Al on Os(0001) in pseudomorphic registry was studied in rev-vdW-DF2 (remark: the same calculation in r2SCAN+rVV10 missed its lab check on wetting), where its incremental formation energy per atom of layer 1 vs. unstrained bulk metal (negative values indicate wetting) equals -0.97 eV, its energy change per atom on transferring metal from its unstrained bulk to monolayer 2 equals -0.23 eV, its energy change per atom on transferring metal from its unstrained bulk to monolayer 3 equals 0.14 eV, its change in surface free energy from the first ML at 0 K, with the metal chemical potential set to the bulk metal equals -2.37 J/m^2, its Eb per atom at 1 ML vs. free atoms (positive = bound) equals 4.31 eV and its burial energy per atom of the first monolayer, below the substrate's top layer equals 0.34 eV. Bi on Si's site in diamond cubic Si (space group Fd-3m) (in its lowest form at each charge) was studied in HSE06, where its relaxation volume (charge state +1, electron reservoir at the VBM) equals 15.3 Å³, its relaxation volume for q = +1, EF at the CBM equals 12.5 Å³, its strain derivative of the defect formation energy, dE_f/dε, for biaxial tension in the (001) plane, q = +1, EF at the VBM equals -118 meV/% and its slope of defect formation energy vs. tensile strain, uniaxial stress along [110], charge +1, Fermi level at the valence band edge equals -55 meV/%. Within r2SCAN+rVV10, the band of the Si-O stretch of OH bonded to Hf and Si (mixed with the motion of the slab's own bonds; one mode per cell) at the reacting site after the step Hf-O-H* + SiH3(NiPr2) → Hf-O-SiH3* + HNiPr2 (earlier: HfCl4 binds at O-H and loses Cl as HCl, then H2O replaces the grafted group's Cl with OH, releasing HCl (three times)) on hydroxylated α-cristobalite SiO2(101) (single silanols, 4.9 OH/nm²) (cell covering 1.6 square nanometres) (remark: such values missed their lab check in r2SCAN+rVV10; the product may have lower forms) is found to have a wave number (harmonic) of 852 cm^-1 and a vibrational wavenumber in the harmonic approximation with hydrogen exchanged for deuterium of 858 cm^-1. Within LAK on r2SCAN geometries, an O atom (bonded to 2 In and 2 Ga at 1.95 to 2.29 Å) in amorphous InGaZnO_x (In/Ga/Zn molar ratio 2/2/1) (quenched structure 7, no defects) (remark: such values missed their lab check; a learned potential made the glass) is found to have an oxygen-17 quadrupolar coupling C_Q of 3.24 MHz. the attack of an F⁻ ion on GeH(GeH3)2–H (a cluster mimicking germanium) with Ge–H bond cleavage under aqueous conditions (extra explicit H2O: 4, etchant: 1 mol/L, pathway: direct, no adduct) was studied in LC-ωPBE-D3(BJ)/SMD//B3LYP-D4 (remark: this method missed its lab check; ωB97M-V's barriers for Ge and SiGe are far above those from measured etch rates), where its Gibbs free energy barrier at 25 °C (largest rise from the reactants or any preceding minimum) equals 174.9 kJ mol⁻¹ and its log10(k_Eyring/s⁻¹) per bond at 25 °C with 1 mol/L etchant equals -17.9. Within DD-RSH-CAM, Fe_Sr in cubic O3SrTi (space group #221) (remark: less sure for a partly filled d or f shell; this method missed its lab check) is found to have a transition level ε(2+/+) measured from the VBM of 0.75 eV, a transition level ε(2+/+) measured down from the CBM of 3.52 eV, a transition level ε(+/0) measured from the VBM of 2.84 eV, a transition level ε(+/0) measured down from the CBM of 1.42 eV, a transition level ε(0/2-) measured from the VBM of 3.69 eV and a transition level ε(0/2-) measured down from the CBM of 0.58 eV. Within ωB97X-D3(BJ), the SiH2Cl2 + Si2H6 → SiH3SiHCl2 + SiH4 silylation transition state in the gas phase (singlet reaction channel) is found to have a magnitude of the imaginary wavenumber of 287 cm^-1, an interatomic distance of the additional Si···Si contact between the reactants of 2.48 Å, a Si–Si Mayer bond order (additional bond between the reactants) of 0.51 and a sum of Hirshfeld atomic charges Σq over the fragment from reactant 1 of -0.13 e. A Si atom (in C2H6Si; bonded to 2 C, and to 2 Ru of the surface) of reacted SiHMe3 (split into C2H6Si (on Ru), H (on Ru) and CH3 (on Ru)) on bare RuAl (110) substrate (surface concentration Γ = 1.00 nm⁻²) was studied in r2SCAN ΔSCF on r2SCAN+rVV10 geometries (remark: not checked against measurements; other products may be lower), where its core-level Si 2p3/2 binding-energy shift (relative to Si bonded to H and 3 C in gaseous SiHMe3, after adding the adsorbate-free surface's work function) equals -1.87 eV, its initial-state part of the Si 2p3/2 shift (relative to Si bonded to H and 3 C in gaseous SiHMe3, after adding the adsorbate-free surface's work function) equals 1.14 eV and its final-state (screening) part of the Si 2p3/2 shift (relative to Si bonded to H and 3 C in gaseous SiHMe3, after adding the adsorbate-free surface's work function) equals -3.01 eV. The reaction Mg(C5H5)2(g) + H* → MgC5H5* + C5H6(g) (exchange with a surface group; the molecule's C atom bonds to the surface group's H atom, and the rest of the molecule stays on the surface) at a surface N atom on AlN(000-1) with adsorbed H (H on 3 of every 4 surface atoms, 1.00 nm² slab cell) was studied in RPBE//r2SCAN+rVV10 (remark: not checked against measurements; crowded by its periodic images; includes a rearrangement after desorption), where its overall energy barrier including desorption (largest rise from any state to a later one) equals 1.85 eV. Within ωB97M-V//ωB97X-D3(BJ), the gas-phase dissociative electron attachment e⁻ + pyrrolidine → C4H8N⁻ (SMILES [CH]1CCCN1) + H (remark: not checked against measurements) is found to have a thermodynamic threshold energy at 0 K of 4.15 eV. Within ωB97M-V//ωB97X-D3(BJ), gaseous RuHF (name: fluorohydridoruthenium) (remark: the singlet is spin-contaminated, so the true gap may differ much; a ground state's spin is unsure) is found to have a singlet–quintet electronic energy gap, E(singlet) − E(quintet) of 0.45 eV. Within HSE06, Zn_i in AsGa (most stable configuration on the diffusion path) (remark: the same calculation in r2SCAN missed its lab check) is found to have an isotropic elastic dipole in charge state +2 with the Fermi level at the VBM (positive for lattice expansion) of 8.5 eV. Within rev-vdW-DF2//r2SCAN+rVV10, (benzene)(1,3-cyclohexadiene)ruthenium adsorbed on amorphous WO3 slab with a surface OH density of 4.1 per nm², modeling the native oxide on tungsten (cell footprint 1.46 nm²) (remark: not checked against measurements; one patch of a glass that a learned potential made) is found to have an energy of molecular adsorption, with negative values meaning bound of -0.86 eV. Ta2Se (space group P4/nmm) (r2SCAN structure) was studied in LAK + Boltzmann transport with a constant mean free path (remark: not checked against measurements; without dispersion, so weakly bound layers or chains may lie too far apart), where its transverse ordinary magnetoresistance Δρ/ρ0 (three-axis mean, B × mean free path = 100 T·nm) equals 2.6 %, its transverse ordinary magnetoresistance Δρ/ρ0 (three-axis mean, B × mean free path = 1000 T·nm) equals 78 %, its orbital Δρ∥/ρ0 averaged over three axes at Bℓ = 100 T·nm equals 0.77 % and its orbital Δρ∥/ρ0 averaged over three axes at Bℓ = 1000 T·nm equals 19 %. acid hydrolysis of the Si-O bond in SiF3-OB(OH)2 (a borosilicate glass cluster model) with H3O⁺ in aqueous solution (explicit solvation by 3 further H2O, 1 mol dm⁻³ etchant, by an associative mechanism) was studied in ωB97M-V/C-PCM//B3LYP-D4 (remark: this method missed its lab check; a lower path may exist; probably too high, as the hydronium must stay beside the bond), where its Gibbs free energy barrier at 25 °C (largest rise from the reactants or any preceding minimum) equals 80.5 kJ mol⁻¹ and its log10(k_Eyring/s⁻¹) per bond at 25 °C with 1 mol/L etchant equals -1.3. the TaN(10-11) surface reaction CHCCH* → CHCC* + H* (ε phase, N-terminated slab) was studied in r2SCAN+rVV10//rev-vdW-DF2 (remark: not checked against measurements), where its reaction energy E_rxn, non-interacting separate adsorbates equals -0.25 eV. Within ωB97M-V//ωB97X-D3(BJ), the loss of F⁻ from SnFI3 on gas-phase electron attachment to leave neutral SnI3 (remark: not checked against measurements) is found to have a thermodynamic threshold energy at 0 K of 1.14 eV. Within r2SCAN-D4//ωB97X-D3(BJ), the gas-phase dissociative electron attachment e⁻ + AlH2(tBu) → AlH2⁻ + tBu (remark: not checked against measurements) is found to have a thermodynamic threshold energy at 0 K of 1.61 eV. Within LDA on r2SCAN+rVV10 geometries, a (110) slab in vacuum with 10 cation layers cleaved from bulk rock-salt MgO (space group Fm-3m) (cell: 2×2, cell area: 50 Å², H2O uptake: 5 per face per cell) (remark: not checked against measurements) is found to have an energy relative to the bulk rock salt (Fm-3m) phase and free H2O at 0 K of -160.6 meV per cation. The reaction RuCp2 → C10H9Ru* + H* (by C-H scission, on the surface's metal atoms; RuCp2 = bis(cyclopentadienyl)ruthenium) at a full inhibitor layer of aniline (bound by aniline → C6H6N* + ½ H2; 4.5 per nm²) on clean (100) surface of TiN (cell footprint 1.78 nm²) was studied in r2SCAN+rVV10 (remark: not checked against measurements; from a constrained structure, not a true saddle; its electronic state is in doubt), where its activation barrier from the adsorbed state equals 3.85 eV. Within RPBE//rev-vdW-DF2, the dissociation step *CH3NH2 → *CH3 + *NH2 on the Al-terminated (001) facet of theta-phase CuAl2 (remark: not checked against measurements) is found to have a reaction energy E_rxn, non-interacting separate adsorbates of -0.95 eV. Within B3LYP-D4/C-PCM, the second transition state for NH3-assisted hydrolysis of the Si–O bond in the SiO2 cluster model Si(OH)3-OSiH3 in aqueous solution (3 further explicit waters, etchant at 1 mol/L, associative path; at this point: Si-O breaks) is found to have a Si(central)–O(leaving) bond length of 2.301 Å and a magnitude of the imaginary wavenumber of 197 cm^-1. Ge on Ga's site in ZnInGaO4 (space group R3m) (ordered model, charge +1, no free-carrier scattering, averaged over directions) was studied in HSE06 (partly with r2SCAN force constants) + T-matrix and Boltzmann transport (remark: the same calculation in r2SCAN missed its lab check on dopants that give free carriers; the defect's scattering is probably a little low; the real, disordered material conducts heat much less well), where its κL at room temperature with 1 × 10¹⁷ defects/cm³ equals 25.4 W/mK, its lattice thermal conductivity κL (300 K, 1e18 defects/cm³) equals 25.4 W/mK, its phononic thermal conductivity at room temperature with 1 × 10¹⁹ defects per cubic centimetre equals 25.3 W/mK, its lattice thermal conductivity κL (300 K, 1e20 defects/cm³) equals 24.9 W/mK and its phonon thermal conductivity at room temperature and a defect density of 1 × 10²¹ cm⁻³ equals 21.8 W/mK. Within r2SCAN+rVV10, a free-standing (111) film of 8 cation layers cut from polar orthorhombic (Pca21) Hf0.5Zr0.5O2 (polar axis c, Hf and Zr in alternate planes, in-plane lattice relaxed, with areas as cut, bare) (remark: not checked against measurements) is found to have an E_rel of the parent crystal (reference: bulk monoclinic P21/c) of 38.7 meV per cation and a vacuum level difference between the polar faces (positive minus negative) of -3.29 eV. Within scalar-relativistic r2SCAN, the C–Ru pair (neutral atoms, isolated) (lab energies for Ru on stationary C, classical scattering off the repulsive wall of the lowest electronic state found) (remark: not checked against measurements) is found to have a Sn at 941 eV of 411 eV Å², a Sn at 2824 eV of 766 eV Å², a Sn at 9415 eV of 1230 eV Å² and a Sn at 28244 eV of 1620 eV Å². Bis(acetylacetonato)dioxomolybdenum adsorbed on a full inhibitor layer of acetic acid (bound by AcOH → C2H3O* + O* + ½ H2; 3.9 per nm²), less one molecule per cell, on clean Mo(110) (A = 1.54 nm², P = 10 Pa) was studied in transition-state theory on r2SCAN+rVV10 (remark: not checked against measurements; with estimated vibrations), where its common logarithm of the fraction of sites occupied by the intact molecule at equilibrium at 250 °C, disregarding reactions equals 0.0. Within transition-state theory on rev-vdW-DF2//r2SCAN+rVV10, the reaction C2H3O2* → CH3* + CO2 at a full inhibitor layer of acetic acid (bound by AcOH → C2H3O2* + ½ H2; 6.7 per nm²) on clean Cu(111) (cell footprint 1.48 nm²) (remark: r2SCAN+rVV10 missed its lab check on layers' densities and losses; a surface atom is also pulled from its site; with estimated vibrations) is found to have an Arrhenius activation energy for the forward reaction (250 °C) of 2.41 eV, a log10 of the forward reaction rate constant in s⁻¹, T = 250 °C of -10.0 and a log kb (base 10, backward reaction, s⁻¹) at 250 °C of 12.2. Within PBEsol on HSE06 geometries, the (F_O–V_Zn) defect complex in OZn (charge 0, spin 1/2, about C1 symmetry, nucleus: F with 3 Zn at 2.04 to 2.06 Å, part of the defect, 3.65 Å from the atom with the most spin) is found to have a Voronoi spin population of the atom of 0.000 electrons. the S–Cr pair (neutral atoms, isolated) (lowest potential curve found, separated-atom asymptote set to zero) was studied in scalar-relativistic CCSD(T) (remark: not checked against measurements), where its interaction energy ΔE_int at 1.1 Å equals 40.82 eV, its interaction energy ΔE_int at 1.2 Å equals 25.62 eV, its interaction energy ΔE_int at 1.3 Å equals 15.23 eV, its interaction energy ΔE_int at 1.4 Å equals 8.481 eV, its interaction energy ΔE_int at 1.5 Å equals 3.987 eV and its interaction energy ΔE_int at 1.6 Å equals 1.128 eV. Within HSE06 on r2SCAN geometries, C2/m β-Ga2O3 with 8.33% Hf-for-Ga substitution (3.2×10²¹ dopants per cm³) (neutral dopants periodically arranged on sites with 6-fold oxygen coordination, undoped lattice constants from r2SCAN, SOC omitted) (remark: not checked against measurements) is found to have a number of conduction-band electrons per donor of 1 and a computed band gap of the pristine host of 4.151 eV. An O atom (bonded to 2 Si at 1.65 to 1.66 Å with an angle of 138°; 2.3 Å from the defect's centre; 0.1 Å into the Si from the Si/SiO2 interface at the channel's upper face) at a Si dangling bond (backed by two Si and one O) with added Cl (charge 0; 0.2 Å into the Si from the Si/SiO2 interface at the channel's upper face) in a stack of HfO2/SiO2/Si(001) was studied in HSE06 ΔSCF (remark: atoms' shifts narrowly missed their lab check; one small model of the interface), where its defect-induced shift in the O 1s binding energy of the same atom equals 0.18 eV. Within PBEsol, atomic sulfur adsorbed on the (111) surface of cubic Ag (space group #225) (S at the A-type step, bound to 2 step-edge and 2 step-foot Ag atoms, unreconstructed vicinal (557) surface, terrace width 14.1 Å, one S per 8.6 Å of step length) (remark: converged only to about 0.04 eV) is found to have a ΔΦ relative to the clean surface of 0.13 eV.